According to MS-PBEl, the Heusler GdAu$_{2}$In(110) surface (4.9 Å film) (remark: doubtful) has a spin polarization around the Fermi energy of -2.98 %.

At the PBEsol level, a neutral manganese-on-iron antisite in Hf$_{2}$Mn$_{3}$Fe [R$\bar{3}$m] (24-atom cell) shows a spin polarization around the Fermi energy of 17.50 %, a total spin moment per cell of 12.77 μB and a highest spin magnetic moment among all atomic sites of 1.515 μB.

At the r²SCAN level, the Li$_{3}$NdBi$_{2}$(10$\bar{1}$0) surface [P$\bar{3}$m1] (4.0 Å film) (remark: doubtful) shows a spin polarization around the Fermi energy of 35.39 %.

At the r²SCAN level, a neutral Fe vacancy in Zr2FeAl3 [R-3m] (24-atom cell) shows a spin polarization around the Fermi energy of 6.70 % and a highest spin magnetic moment among all atomic sites of 2.635 μB.